DFT results

Calculations on tetragonal GdIr<sub>4</sub>B<sub>4</sub> (space group P4<sub>2</sub>/n) with DFT-r2SCAN yield a B–B nearest-neighbor distance of 1.85 Å, a shortest Ir–B distance of 2.08 Å and a shortest Gd–B distance of 2.88 Å.

Calculations on tetragonal Ca<sub>2</sub>Zn<sub>7</sub>Al (space group P-4m2) with DFT-r2SCAN yield a magnitude of the Al quadrupole coupling constant of 3.48 MHz and a highest NQR transition frequency for Al of 1.04 MHz.

With r2SCAN+U shifted to the HSE06 gap, we obtain for RbMn(SO4)2 (space group C2/m) a refractive index at 589 nm in a direction 24° from the a axis of 1.59, a refractive index at 589 nm at 26° to the c axis of 1.78 and an index of refraction at 589 nm along a principal axis tilted 16° from b of 1.79.

Calculations on Ca3BiTe4 (space group I4/mmm) with r2SCAN+rVV10 yield a bare plasma frequency ω<sub>pl</sub> of 4.26 eV, a root-mean-square Fermi velocity of 14.7 ×10⁵ m/s, a ρ·λ of 39.6 ×10⁻¹⁶ Ω m², a ħω_p,min of 0.22 eV, a largest intraband plasma frequency of 5.22 eV and a resistivity scaling figure of merit ρλ for the best axis of 26.4 ×10⁻¹⁶ Ω m².